Q: What does rev-vdW-DF2 on r2SCAN+rVV10 geometries give for the reaction P=O + NH3 → P(NH2)-OH of one molecule with one P=O bond in borophosphosilicate glass with three B and two P to 14 Si (modelled as Si28B6P4O75) (at one 1.45 Å bond picked for a low transition state, with the attacked P bonded to O at 1.45, O at 1.56, O at 1.57 and O at 1.58 Å, and the double bond's O to P at 1.45 Å, the 1st of 2 such) (remark: barely checked against measurements; the glass is a bond-switching model; probably about 0.2 eV too low, to judge by coupled cluster on molecules)?
A: The TS energy (relative to the isolated molecule and bare glass) is 0.86 eV and the activation energy E_a from the lowest-energy pre-reaction state at the bond is 1.33 eV.

Q: What does r2SCAN+rVV10 give for the reaction Ru(tmm)(CO)3 → Ru(tmm)(CO)2* + CO (Ru(tmm)(CO)3 = tricarbonyl(trimethylenemethane)ruthenium) at a full inhibitor layer of pyridine (bound by pyridine + H* → C5H6N*; 1.4 per nm²) on a-TiO2 slab with 4.1 surface OH per nm² (A = 1.46 nm² per cell) (remark: not checked against measurements; one patch of a glass that a learned potential made; the reference layer relaxed to a lower form; the separated products may be too high)?
A: The overall reaction energy, separated reactants to separated products is 0.61 eV.

Task: estimate the transition-state theory on HSE06-D3(BJ)//r2SCAN+rVV10 result for the reaction O-[C3H9Si]* + WF6 → O-WF5* + [C3H9Si]F at a full inhibitor layer of (dimethylamino)trimethylsilane (bound by SiMe3(NMe2) + H* → SiC3H9* + C2H7N; 2.8 per nm²), less one molecule per cell, on a-SiO2 slab with 4.1 surface OH per nm² (in-plane cell area 1.45 nm², pressure of the gas 10 Pa) (remark: not checked against measurements; one patch of a glass that a learned potential made; the slab has a lower form; with estimated vibrations).
Answer: log10 of the surface reaction rate constant relative to the adsorbed state, k in s⁻¹, T = 400 °C -4.3

Task: estimate the DFT-PBEsol result for O diffusing interstitially in CuAu-I ordered In0.5Ga0.5As (an ordered alloy, path: the lowest for long-range travel within one plane, charge 0) (remark: a rival form or path lies close; not checked against measurements).
Answer: migration volume (positive if pressure raises the barrier) 1.3 Å³, rate of change of the diffusion barrier with equibiaxial tensile strain in the (001) plane -40 meV/% and slope of the migration barrier with tensile strain under uniaxial stress along [100] of the tetragonal cell -18 meV/%

Task: estimate the DD-PBE0 + transition-state theory with r2SCAN prefactors result for an O vacancy in amorphous In-Ga-Zn oxide (In:Ga:Zn = 1:4:1) (174-atom sample no. 4) (remark: a learned potential made the glass; not checked against measurements).
Answer: common logarithm of the defect's diffusion coefficient in cm² s⁻¹, charge state +2, 100 °C -16.0, common logarithm of the defect's diffusion coefficient in cm² s⁻¹, charge state +2, 200 °C -12.9, common logarithm of the defect's diffusion coefficient in cm² s⁻¹, charge state +2, 300 °C -10.8 and common logarithm of the defect's diffusion coefficient in cm² s⁻¹, charge state +2, 400 °C -9.4

Q: What does r2SCAN+rVV10//rev-vdW-DF2 give for the dissociation step *CH2NCC → *CH2 + *CCN on the (111) facet of NiSi terminated by both Ni and Si (remark: the same calculation in rev-vdW-DF2 missed its lab check)?
A: The activation energy from the adsorbed reactant is 1.50 eV.

Q: What does optB88-vdW//rev-vdW-DF2 give for CF3CO(ads) on Rh(211) (remark: the same calculation in rev-vdW-DF2 missed its lab check)?
A: The formation energy with H2O(g), CH4(g), HF(g) and H2(g) as reference species is 3.33 eV.

Task: estimate the DD-PBE0 on HSE06 geometries result for Fe on Ga's site in wurtzite GaN (P63mc) (charge 0, spin 5/2, about C3v symmetry, nucleus: Ga with 4 N at 1.94 to 1.95 Å, 3.19 Å from the atom with the most spin, mean of 6 alike).
Answer: ∫(ρ↑ − ρ↓) dV over the atom's Voronoi cell 0.010 electrons

Q: What does transition-state theory on optB88-vdW//r2SCAN+rVV10 give for the reaction O-H* + HfCl4 → O-HfCl3* + HCl at a full inhibitor layer of aniline (bound by aniline + OH* → C6H6N* + H2O; 2.3 per nm²) on monoclinic ZrO2(-111), hydroxylated (4.5 bridging OH per nm²) (in-plane cell area 1.33 nm², pressure of the gas 10 Pa) (remark: not checked against measurements; an unconfirmed saddle; the separated products may be too high; with estimated vibrations)?
A: The log10 of net reaction events per site per second at 150 °C, disregarding competing reactions is 4.2, the log10 of net reaction events per site per second at 250 °C, disregarding competing reactions is 4.1 and the log10 of net reaction events per site per second at 350 °C, disregarding competing reactions is 4.1.

Q: What does DFT-r2SCAN give for the 16 non-hydroxyl O atoms (those within 4 Å of the defect) at an O vacancy holding two H (charge +2; as one H on metal and a hydroxyl; the missing O was bonded to 2 In and 2 Zn; nearest metals In at 2.0 Å, Zn at 2.5 Å, In at 2.8 Å, Zn at 3.1 Å and Zn at 3.5 Å) in a-InGaZnO (In:Ga:Zn = 1:1:2) (remark: not checked against measurements; a learned potential made the glass; without the cell's charged background, about 0.2 eV higher per unit of positive charge)?
A: The mean O 1s ΔBE (initial state, same atoms, defective minus defect-free) is 0.19 eV.

Task: estimate the r2SCAN+rVV10 result for an N dangling bond (backed by two Si) near the interface of Si3N4 on the polar faces of GaN (2.7 Å into the amorphous Si3N4 from interface 1, the Ga face, (0001), of GaN against Si3N4, total charge 0, reaction: N• + H2 → N-H + H) (remark: one path at one site in one model; the released atom ends up bonded, not free; not checked against measurements).
Answer: initial-state energy on the reaction path, measured from the bare neutral dangling bond and isolated H2 0.74 eV, E_TS − E(DB⁰) − E(H2, gas) 1.06 eV, formation energy of the final state from the neutral dangling bond and gas-phase H2 -0.72 eV and ΔE_rxn (separated reactants → separated products) 0.00 eV

Q: What does r2SCAN with HSE06 band edges give for the H interstitial (H(i)) in Ta3N5 (Cmcm) (at the chemical-potential limit giving the lowest formation energy, Δμ(H) = -0.71 eV (elemental reference)) (remark: a lower state may be missing; not checked against measurements)?
A: The energy of formation for net charge +1 with the electron chemical potential at the VBM is -0.84 eV, the energy of formation for net charge -1 with the electron chemical potential at the VBM is 3.97 eV and the formation energy (E_F = E_g/2) is 0.30 eV.